Task: estimate the r2SCAN result for Sc substituting for Al in β1-Cu3Al (space group Fm-3m) (1 in 8).
Answer: a 5.820 Å, average nearest-neighbor distance at the 8-coordinate dopant site 2.625 Å and change in cell volume per atom 1.909 %

Task: estimate the r2SCAN result for Sc₄SbTe₃ (space group I4/mmm, no. 139).
Answer: a 5.880 Å, length of lattice vector c 11.81 Å, calculated density 5.568 g/cm³, mean NN distance 2.904 Å and min. internuclear distance 2.843 Å

Q: What does HSE06 give for BaAuFeF6 (space group C2) (remark: doubtful: two programs disagree under PBEsol)?
A: The a is 5.926 Å, the length of lattice vector b is 10.25 Å, the length of lattice vector c is 5.252 Å, the calculated density is 5.247 g/cm³, the mean NN distance is 2.073 Å and the average bond length from Fe to its 6 closest atoms is 1.947 Å.

Q: What does PBEsol give for Ag substituting for Ni (9-fold site) in GdNiZn (space group P31m) (1 in 9)?
A: The a is 6.971 Å, the length of lattice vector c is 3.788 Å, the average nearest-neighbor distance at the 9-coordinate dopant site is 2.883 Å and the change in cell volume per atom is 2.177 %.